DFT results

crystal	system	functional	remark	⁷¹Ga quadrupolar coupling constant C_Q [MHz]
InGaZnO4 quenched into the amorphous state at 3 K ps⁻¹	Ga atom (bonded to 5 O; to 4 O without the defect; 3.60 Å from the defect) at an O vacancy holding one H (charge +1; as H on metal; the missing O was bonded to 2 In and 1 Zn; nearest metals Zn at 2.1 Å, In at 2.1 Å, In at 2.1 Å, Ga at 3.0 Å and Zn at 3.5 Å)	HSE06 on r2SCAN geometries	such values missed their lab check; a learned potential made the glass	19.3